At the M06-2X level, Pb3GeO8 (P2) shows a calculated energy gap of 3.89 eV.